Calculated properties

c-silicon, Tc interstitial defect, lowest-energy structure taken separately for each charge by DD-r2SCAN => elastic dipole P at charge +1, Fermi level at the valence band maximum, with Pij = P δij (positive for expansion of the host) 1.3 eV
rock-salt magnesium oxide, H interstitial defect, at the global minimum of its migration energy profile by DFT (r2SCAN) (remark: not checked against measurements) => elastic dipole P at charge -1, Fermi level at the valence band maximum, with Pij = P δij (positive for expansion of the host) 11.6 eV